Compound  Case  Method  Remark  Result
single gas-phase pair of neutral K and Cr atoms  lowest electronic state found, spin-unrestricted  scalar-relativistic r²SCAN  -  net unpaired electron count at an internuclear distance of 1.1 Å 3; net unpaired electron count at an internuclear distance of 1.2 Å 3; net unpaired electron count at an internuclear distance of 1.3 Å 3; net unpaired electron count at an internuclear distance of 1.4 Å 3; net unpaired electron count at an internuclear distance of 1.5 Å 5; net unpaired electron count at an internuclear distance of 1.6 Å 5
single gas-phase pair of neutral K and Ir atoms  lowest electronic state found, spin-unrestricted  scalar-relativistic r²SCAN  -  net unpaired electron count at an internuclear distance of 0.7 Å 0.00; net unpaired electron count at an internuclear distance of 0.8 Å 0.00; net unpaired electron count at an internuclear distance of 0.9 Å 0.00; net unpaired electron count at an internuclear distance of 1 Å 0.00; net unpaired electron count at an internuclear distance of 1.1 Å 0.00; net unpaired electron count at an internuclear distance of 1.2 Å 0.00
an isolated pair of neutral Co and Ir atoms  lowest electronic state found, spin-unrestricted  scalar-relativistic MP2  less sure, as one determinant describes the pair poorly; unlike r2SCAN's  net unpaired electron count at an internuclear distance of 1.5 Å 0.00; net unpaired electron count at an internuclear distance of 1.6 Å 0.00; net unpaired electron count at an internuclear distance of 1.8 Å 0.00
single gas-phase pair of neutral Mn and Hg atoms  lowest electronic state found, spin-unrestricted  scalar-relativistic r²SCAN  -  net unpaired electron count at an internuclear distance of 1.3 Å 5; net unpaired electron count at an internuclear distance of 1.4 Å 5; net unpaired electron count at an internuclear distance of 1.5 Å 7; net unpaired electron count at an internuclear distance of 2.2 Å 5; net unpaired electron count at an internuclear distance of 2.4 Å 5; net unpaired electron count at an internuclear distance of 2.6 Å 5